Crystal & Symmetry & Case & Theory & Remark & Result \\
\hline
Pb$_{3}$Zr$_{2}$SnO$_{9}$ & P4/mmm, tetragonal & pressurized to 4 GPa & HSE06@PBE & - & calculated E$_{g}$ 3.71 eV \\
YScInN$_{3}$ & P3m1, trigonal & - & DFT (r2SCAN) & doubtful & m$_{h}$* (harmonic average over directions) 0.441 m_0 \\